Calculated properties

[DD-PBE0 on HSE06 geometries] tetragonal SrTiO3, Ru at the Ti position, charge +1, spin 3/2, about C1 symmetry, nucleus: O with 1 Ru at 1.91 Å, 1 Ti at 2.06 Å and 2 Sr at 2.68 Å, 1.91 Å from the atom with the most spin (remark: some of the distortion may be the host's own): ¹⁷O isotropic hyperfine coupling constant = -3.01 MHz, axial component of the ¹⁷O hyperfine tensor, (A∥ − A_iso)/2 = 4.87 MHz, eQV_zz/h at the ¹⁷O nucleus = -4.20 MHz, N↑ − N↓ in the atom's Voronoi cell = 0.167 electrons